Calculated properties

| formula | symmetry | method | remark | electron effective mass [electron masses] |
|---|---|---|---|---|
| Au2WS4 | I-42m | r2SCAN meta-GGA | - | 0.46 |
| Ag2InAlTe4 | I-4 | DFT (PBEsol) | - | 0.06 |
| GaB2P3 | P3m1 | r2SCAN meta-GGA | - | 0.33 |
| Li6YLuP4 | C2/m | HISS | doubtful | 0.33 |
| ThNa2Sb2 | P-3m1 | mTASK | - | 0.77 |
| InSnGaF6 | P3 | DFT-LDA | - | 0.60 |
| CsInF2Cl2 | P4/mmm | r2SCAN meta-GGA | - | 0.42 |
| GaBaAs | P3m1 | mTASK | - | 0.32 |
| Mg4TeS2Se | Pmm2 | OFR2 | - | 0.28 |
| GaCuSiSe4 | I-4 | mBJ | - | 0.28 |
| VCuAg2Te4 | P-42m | DFT-LDA | doubtful | 1.48 |
| ZnSiAsSb | Cc | DFT (PBEsol) | doubtful | 0.05 |
| ZnCdMg2S4 | Amm2 | r2SCAN meta-GGA | - | 0.23 |
| MgBa2O2Cl2 | C2/m | DFT-LDA | - | 0.37 |
| Cd2ZnBeS2Se2 | Pm | MS0 | - | 0.18 |
| CdMg3STe3 | R3m | HSE06 hybrid DFT | - | 0.20 |
| InCdTlI2Br4 | C2 | r2SCAN meta-GGA | - | 0.82 |
| InCsTe | P3m1 | AK13 | - | 0.46 |
| LaKO2 | P63/mmc | r2SCAN meta-GGA | - | 0.99 |
| La2MgSiO6 | I4/m | HSE06 hybrid DFT | - | 0.50 |
| Y2GeMoO8 | I-4 | DFT (PBEsol) | - | 2.61 |
| PbAl2O4 (lead aluminate) | P6322 | DFT (PBEsol) | - | 0.94 |
| Cu2Cs2Cl2IBr | Amm2 | DFT (PBEsol) | - | 0.30 |
| PdTiBa2O6 | Fm-3m | DFT-LDA | doubtful | 0.32 |
| ZnMg3Si4As8 | P1 | r2SCAN meta-GGA | doubtful | 0.20 |
| NaAg2InCl6 | R3 | r2SCAN meta-GGA | - | 0.42 |
| Ti2HfSiC4 | P3m1 | TM | - | 0.67 |
| KRbCs2H4 | P4/mmm | DFT (PBEsol) | - | 0.51 |
| LaSb2O4I | P4/mmm | HLE17 | - | 0.26 |
| BiLi2NaCl6 | R3 | r2SCAN meta-GGA | - | 1.12 |
| Ga2Te5 (digallium pentatelluride) | C2/m | DFT-LDA | doubtful: the gap is so narrow that the bands may be inverted | 0.35 |
| Ca4PBr5 | C2/m | DFT (PBEsol) | - | 0.52 |